DFT results

Calculations on a substitutional Sb impurity at the Sn site in SnPtSe4 in #164 (1 in 4) with r²SCAN+rVV10 yield a unit-cell parameter a of 3.779 angstrom, a unit cell dimension c of 11.63 angstrom, a ⟨dNN⟩ (dopant site, 6-fold coordination) of 2.756 angstrom and a change in cell volume per atom of 0.296 %.
Calculations on Ag2CdBr4 in Fmm2 with HSE06 yield a unit-cell parameter a of 8.909 angstrom, a lattice constant b of 8.904 angstrom, a unit cell dimension c of 12.06 angstrom, a theoretical density of 4.497 g/cm³, a nearest-neighbor distance averaged over all atoms of 2.656 angstrom and a mean separation ⟨d⟩ between cadmium and its 4 closest neighbors of 2.630 angstrom.
Calculations on ordered HgSe0.6Te0.4 in #44 with r2SCAN yield a unit-cell parameter a of 4.494 angstrom, a lattice constant b of 22.44 angstrom, a unit cell dimension c of 6.312 angstrom, a theoretical density of 7.801 g/cm³, a nearest-neighbor distance averaged over all atoms of 2.701 angstrom and a shortest interatomic distance d_min of 2.665 angstrom.
With r2SCAN, we obtain for full-Heusler ZrRu2Sn a unit-cell parameter a of 6.434 angstrom.
Calculations on GeS2 in I-42d with HSE06 yield a unit-cell parameter a of 5.732 angstrom and a unit cell dimension c of 9.013 angstrom. As measured, GeS2 (I-42d) has a = 5.48, c = 9.14 Å (II).
With r2SCAN, we obtain for D03-ordered Fe3Al a unit-cell parameter a of 5.778 angstrom. When it is measured, a = 5.792 Å (BiF3 type (D03)).
Calculations on a substitutional In impurity at the Ag site in CaPt4Ag in #216 (1 in 8) with r2SCAN yield a unit-cell parameter a of 7.544 angstrom, a ⟨dNN⟩ (dopant site, 16-fold coordination) of 3.167 angstrom and a change in cell volume per atom of 0.298 %.
With PBEsol, we obtain for a substitutional Ta impurity at the La site in rhombohedral LaAlO3 (1 in 8) a unit-cell parameter a of 5.343 angstrom, a unit cell dimension c of 13.09 angstrom and a change in cell volume per atom of -0.045 %.
Calculations on V2WMoS8 in P3m1 with r²SCAN+D3(BJ) yield a unit-cell parameter a of 3.168 angstrom and a unit cell dimension c of 24.40 angstrom.
With r2SCAN, we obtain for a substitutional O impurity at the S site in stannite Cu2ZnSnS4 (1 in 16) a unit-cell parameter a of 5.368 angstrom, a unit cell dimension c of 10.73 angstrom, a ⟨dNN⟩ (dopant site, 4-fold coordination) of 2.130 angstrom and a change in cell volume per atom of -2.469 %.
With r2SCAN, we obtain for Ta2Nb2Ru in I4/mmm a unit-cell parameter a of 3.217 angstrom, a unit cell dimension c of 16.40 angstrom, a theoretical density of 12.70 g/cm³, a nearest-neighbor distance averaged over all atoms of 2.781 angstrom and a shortest interatomic distance d_min of 2.771 angstrom.
Calculations on a substitutional Se impurity at the As site (next to 3 Al and 1 Ga) in ordered Ga0.2Al0.8P0.2As0.8 in #8 (1 in 20) with r2SCAN yield a unit-cell parameter a of 6.895 angstrom, a lattice constant b of 19.91 angstrom, a unit cell dimension c of 3.994 angstrom, a ⟨dNN⟩ (dopant site, 4-fold coordination) of 2.555 angstrom and a change in cell volume per atom of -0.019 %.
Calculations on a substitutional Al impurity at the Mg site (site 1 of 3) in Mg3CdZn2S6 in #8 (1 in 9) with r2SCAN yield a unit-cell parameter a of 13.05 angstrom, a lattice constant b of 3.966 angstrom, a unit cell dimension c of 11.29 angstrom, a ⟨dNN⟩ (dopant site, 4-fold coordination) of 2.290 angstrom and a change in cell volume per atom of 0.488 %.
Calculations on WRuNi2 in I-4m2 with r2SCAN yield a unit-cell parameter a of 3.697 angstrom and a unit cell dimension c of 7.348 angstrom.
With r2SCAN, we obtain for Zr substituting for Sc (next to 2 Cu and 10 Ga) in Sc3Cu2Ga9 in C2/m (1 in 6) a unit-cell parameter a of 10.63 angstrom, a lattice constant b of 11.69 angstrom, a unit cell dimension c of 3.988 angstrom, a ⟨dNN⟩ (dopant site, 12-fold coordination) of 2.972 angstrom and a change in cell volume per atom of -0.017 %.
Calculations on a substitutional Ge impurity at the vanadium site in NbVO5 in #62 (1 in 4) with r2SCAN yield a unit-cell parameter a of 11.90 angstrom, a lattice constant b of 5.555 angstrom, a unit cell dimension c of 6.976 angstrom, a ⟨dNN⟩ (dopant site, 4-fold coordination) of 1.731 angstrom and a change in cell volume per atom of -0.103 %.
Calculations on a substitutional S impurity at the Se site (site 2 of 4) in wurtz-kesterite Li2ZnSnSe4 (1 in 16) with HSE06 yield a unit-cell parameter a of 6.712 angstrom, a lattice constant b of 7.071 angstrom, a unit cell dimension c of 10.70 angstrom, a ⟨dNN⟩ (dopant site, 4-fold coordination) of 2.428 angstrom and a change in cell volume per atom of -0.894 %.
With r2SCAN, we obtain for Pt3Ge in #12 a unit-cell parameter a of 7.869 angstrom, a lattice constant b of 7.902 angstrom, a unit cell dimension c of 5.483 angstrom, a theoretical density of 17.75 g/cm³, a nearest-neighbor distance averaged over all atoms of 2.482 angstrom and a mean separation ⟨d⟩ between germanium and its 6 closest neighbors of 2.524 angstrom.
Calculations on a (101) thin film of Sc5Pd4Al (about 10 Å thick ({510} on the underlying cubic axes)) with PBEsol yield a unit-cell parameter a of 3.286 angstrom, a lattice constant b of 16.77 angstrom, a nearest-neighbor distance averaged over all atoms of 2.732 angstrom and a z_max − z_min of the atomic positions of 9.012 angstrom.
Calculations on Br substituting for S (site 3 of 4) in Ag2SbAlS4 in P1 (1 in 16) with PBEsol yield a unit-cell parameter a of 5.230 angstrom, a lattice constant b of 5.928 angstrom, a unit cell dimension c of 6.672 angstrom, a ⟨dNN⟩ (dopant site, 4-fold coordination) of 2.817 angstrom and a change in cell volume per atom of 0.675 %.
With r2SCAN, we obtain for NbVInC in #164 a unit-cell parameter a of 3.123 angstrom and a unit cell dimension c of 13.88 angstrom.
Calculations on a substitutional Ni impurity at the Ti site in TiAu4 in #12 (1 in 6) with r2SCAN yield a unit-cell parameter a of 9.191 angstrom, a lattice constant b of 3.982 angstrom, a unit cell dimension c of 6.504 angstrom, a ⟨dNN⟩ (dopant site, 12-fold coordination) of 2.847 angstrom and a change in cell volume per atom of -0.797 %.
Calculations on Bi substituting for Nb in Nb3Au in Pm-3n (1 in 24) with r2SCAN yield a unit-cell parameter a of 5.242 angstrom, a ⟨dNN⟩ (dopant site, 14-fold coordination) of 3.110 angstrom and a change in cell volume per atom of 1.465 %.
Calculations on a substitutional Hf impurity at the Zr site in YZrN2 in #166 (1 in 7) with r2SCAN yield a unit-cell parameter a of 3.321 angstrom, a unit cell dimension c of 16.47 angstrom, a ⟨dNN⟩ (dopant site, 6-fold coordination) of 2.270 angstrom and a change in cell volume per atom of -0.291 %.
With HSE06+D3, we obtain for SnPt3S8 in #10 a unit-cell parameter a of 5.524 angstrom, a lattice constant b of 3.557 angstrom, a unit cell dimension c of 12.27 angstrom, a theoretical density of 6.614 g/cm³, a nearest-neighbor distance averaged over all atoms of 2.384 angstrom and an interaxial angle β in the conventional cell of 90.31 degrees.
Calculations on a substitutional Si impurity at the Ga site in Sr5Ga2Bi in #69 (1 in 8) with PBEsol yield a unit-cell parameter a of 11.91 angstrom, a lattice constant b of 11.90 angstrom, a unit cell dimension c of 15.49 angstrom, a mean dopant–nearest-neighbour distance of 2.657 angstrom and a change in cell volume per atom of -0.697 %.
With r2SCAN, we obtain for a substitutional Zn impurity at the Fe site in τ4-FeAl3Si2 in #60 (1 in 4) a unit-cell parameter a of 6.021 angstrom, a lattice constant b of 6.011 angstrom, a unit cell dimension c of 9.736 angstrom, a ⟨dNN⟩ (dopant site, 10-fold coordination) of 2.624 angstrom and a change in cell volume per atom of 3.262 %.
With r2SCAN, we obtain for KNi2Te2 in #69 a unit-cell parameter a of 5.764 angstrom, a lattice constant b of 5.765 angstrom, a unit cell dimension c of 14.40 angstrom, a theoretical density of 5.714 g/cm³, a nearest-neighbor distance averaged over all atoms of 2.728 angstrom and a mean separation ⟨d⟩ between tellurium and its 4 closest neighbors of 2.514 angstrom.
With r²SCAN+D3(BJ), we obtain for a substitutional Na impurity at the Sb site (3-fold site) in stibnite Sb2S3 in #62 (1 in 16) a unit-cell parameter a of 11.68 angstrom, a lattice constant b of 3.815 angstrom, a unit cell dimension c of 10.90 angstrom, a ⟨dNN⟩ (dopant site, 3-fold coordination) of 2.881 angstrom and a change in cell volume per atom of -1.273 %.
Calculations on Al substituting for Mn in MnSe in I-4m2 (1 in 16) with r2SCAN yield a unit-cell parameter a of 4.140 angstrom, a unit cell dimension c of 5.762 angstrom, a ⟨dNN⟩ (dopant site, 4-fold coordination) of 2.414 angstrom and a change in cell volume per atom of -0.981 %.
Calculations on a substitutional Pb impurity at the Sn site in Ti3Sn in #221 (1 in 8) with r2SCAN yield a unit-cell parameter a of 4.159 angstrom, a ⟨dNN⟩ (dopant site, 12-fold coordination) of 2.969 angstrom and a change in cell volume per atom of 0.342 %.
Calculations on ordered Cd0.5Zn0.5S0.25Se0.75 in #38 with r2SCAN yield a unit-cell parameter a of 4.086 angstrom, a lattice constant b of 8.228 angstrom and a unit cell dimension c of 11.79 angstrom.